Simulation summary

Mg2RuIn [P63/mmc], (0001) surface, 16.7 Å film | r²SCAN | density of states within about 0.2 eV of the Fermi level: 0.557 states/eV per atom
CaB₂S₄ [No. 9], neutral point defect V(S) (site 4 of 4), 42 atoms/cell | DD-RSH-CAM | theoretical widest gap near the Fermi level: 3.947 eV | theoretical gap between filled and empty levels: 3.947 eV
Zr₅AlC₂ [No. 187] | DFT-LDA | density of states within about 0.4 eV of the Fermi level: 0.605 states/eV per atom
La4N2SSe2 [C2/m], (010) surface, 4.0 Å film | r²SCAN | electron affinity: 1.85 eV
Hf₂TiTe₆ [No. 12] | r2SCAN+D3(BJ) | lattice constant a: 17.83 Å | lattice constant b: 3.901 Å | lattice constant c: 8.285 Å | density: 7.086 g/cm³ | mean distance to the nearest neighbour: 2.824 Å | β of the conventional cell: 107.9 °
ScAsTe [No. 129], neutral point defect Scᵢ, 24 atoms/cell | HSE | density of states within about 0.4 eV of the Fermi level: 0.117 states/eV per atom
Cu₈Sn [No. 139], neutral point defect Sn(Cu) (next to 10 Cu and 2 Sn), 27-site supercell, μ_Cu at the Cu-rich limit | GGA-PBEsol (remark: doubtful) | formation energy: 0.95 eV
InAl₂N₂P [No. 8], point defect As(N) (site 3 of 4), 1/12 substitution | GGA-PBEsol | substitution energy: 1.64 eV